Simulation summary

LaAlSn2 (P-3m1) | PBEsol | lowest optical phonon at the zone centre (negative if imaginary) 52.98 cm⁻¹ | resistivity from phonons at 300 K (in the basal plane) 67.50 μΩ cm | resistivity from phonons at 300 K (along c) 154.1 μΩ cm | electron-phonon coupling constant λ 0.720 | electrons' mean free path at 300 K 3.602 nm
CuHf$_{3}$N$_{4}$ (Pm-3m, No. 221) | PBEsol | Poisson's ratio (Hill average) 0.263 | longitudinal speed of sound in a polycrystal 6.176 km/s | transverse speed of sound in a polycrystal 3.502 km/s | elastic Debye temperature 520.7 K
MgTiAg4 (Cmmm) | PET-OMAD-S (machine-learned potential) | bulk modulus 105 GPa
SrBe$_{2}$PAs (I4mm, No. 107) | PET-OMAD-S (machine-learned potential) | volume 17.1 Å³ per atom
MgV$_{2}$O$_{6}$ (magnesium metavanadate) (C2/m, No. 12) | HSE06 | calculated smallest direct gap 4.464 eV
Nb$_{3}$As (Pm-3n, No. 223) | PET-OMat-S (machine-learned potential) | formation energy -0.31 eV per atom
Ag$_{2}$Hg$_{2}$Sc$_{2}$TeS$_{5}$ (P1, No. 1) | PET-OMAD-S (machine-learned potential) | bulk modulus 55 GPa
Ru$_{2}$Rh (P-6m2, No. 187) | PBEsol (remark: without LO-TO splitting) | highest zone-center phonon frequency 270 cm⁻¹